monoclinic RhSi (rhodium monosilicide) (P2_1/c, no. 14) was studied in DFT (PBE), where its shortest Rh nearest-neighbour distance equals 2.421 Å and its distance from rhodium to the furthest atom in its first coordination sphere equals 3.019 Å.
monoclinic Co3Rh (P2_1/m, no. 11) was studied in DFT-LDA, where its shortest Rh nearest-neighbour distance equals 2.447 Å and its distance from rhodium to the furthest atom in its first coordination sphere equals 2.577 Å.